hcp Y
functional: HSE06+D3
spin moment of Y: 0.41 μB